unsupported (100) nanosheet comprising 6 cationic layers of orthorhombic Pca21-HfO₂, polar axis along c, 2 NH₃ adsorbed on each surface per 25 Å² cell by r2SCAN+rVV10 (remark: not checked against measurements; it may have no barrier to the lower form; only metastable) → ratio of mid-film to bulk polar displacement along the bulk polar direction 97 %, size of the in-plane polar shift between the cation and anion sublattices in the middle of the film 0.278 Å, magnitude of the out-of-plane cation off-centering relative to the anions at the slab center 0.000 Å
unsupported (110) nanosheet comprising 8 cationic layers of orthorhombic Pca21-Hf₀.₅Zr₀.₅O₂, [001] polar axis, layer-by-layer Hf/Zr ordering, biaxial strain ε = -1.5%, adsorbate-free by r2SCAN+rVV10 (remark: not checked against measurements) → ratio of mid-film to bulk polar displacement along the bulk polar direction 96 %, size of the in-plane polar shift between the cation and anion sublattices in the middle of the film 0.292 Å, magnitude of the out-of-plane cation off-centering relative to the anions at the slab center 0.000 Å